{"compound": "unsupported 6-cation-layer Hf0.5Zr0.5O2 (001) slab cleaved from the antipolar Pbca phase", "system": "indexed on a 10.0 × 5.2 × 5.1 Å cell, Hf and Zr in alternate planes, with 2 HF taken up on each face per 53 Å² cell", "method": "r2SCAN+rVV10", "remark": "not checked against measurements", "average bond distance of surface fluorine coordinated by 1 cation [Å]": 1.96, "average Bader charge of surface F bonded to 1 cation [e]": -0.74, "average metal–oxygen bond distance for surface O bonded to 2 cations [Å]": 1.98, "mean Bader charge q_B of μ_2-O at the surface [e]": -1.27, "average metal–oxygen bond distance for surface O bonded to 3 cations [Å]": 2.09, "mean Bader charge q_B of μ_3-O at the surface [e]": -1.31}